{"compound": "monoclinic GeAs", "method": "DD-r²SCANH with spin-orbit coupling", "Eg^dir − Eg (DD-r2SCANH) [eV]": 0.00}
{"compound": "orthorhombic In2NiO4", "space_group": "Imma", "method": "HSE06 (on a learned potential's structures, which DFT didn't relax again where its forces were small, with any size correction from that potential's own relaxations, and in HSE06's lattice)", "HSE06-calculated migration energy Em of Cu_i along the easiest route [eV]": 0.519}
{"compound": "orthorhombic ScSbS3", "space_group": "Pnma", "method": "DFT (r2SCAN)", "ε_elec from r2SCAN": 8.05}
{"compound": "Ga2SiTe", "space_group": "I-42d", "system": "interstitial H", "method": "r²SCAN+rVV10", "remark": "may include the filling of a band", "binding energy for single-H insertion [eV]": -1.40}
{"compound": "triclinic Al3Ca3N5", "space_group": "P-1", "method": "r²SCAN+rVV10, harmonic", "lowest zone-center optical phonon frequency from r2SCAN (imaginary modes shown as negative) [cm-1]": 90, "ω_max(Γ) (r2SCAN, no LO-TO splitting) [cm-1]": 847, "lowest wavenumber of the cell-doubling phonons calculated with r2SCAN (negative if imaginary) [cm-1]": 77, "largest imaginary phonon frequency (r2SCAN, given as negative, 0 if none) [cm-1]": 0, "maximum phonon frequency (r2SCAN) [cm-1]": 878, "r²SCAN mean phonon frequency [cm-1]": 411}
{"compound": "triclinic Sn7Be8SiAs12P4(120) slab", "space_group": "P1", "method": "DFT (r2SCAN)", "remark": "may be polar", "E_surf [J/m2]": 0.95}
{"compound": "orthorhombic Pt5Sc6(110) slab", "space_group": "Immm", "method": "r²SCAN+rVV10", "electron work function [eV]": 3.41}
{"compound": "monoclinic OsCa2Si2", "space_group": "C2/m", "method": "DFT (r2SCAN)", "mean atomic volume [A^3/atom]": 20.7}
{"compound": "cubic InEu3O(211) slab", "space_group": "Pm-3m", "method": "DFT (r2SCAN)", "electron work function [eV]": 2.56}
{"compound": "rhombohedral GeAs2Se4", "space_group": "R-3m", "method": "vdW-DF-cx", "ΔEf [eV/atom]": -0.16}
{"compound": "monoclinic AlCl3", "space_group": "C2/m", "method": "a fit to the RPA's screening (on r²SCAN's bands)", "inverse screening length [Å⁻¹]": 1.30}
{"compound": "CuTa2Te4", "space_group": "P21/m", "method": "DFT (PBEsol)", "G [GPa]": 39, "modulus of elasticity [GPa]": 99}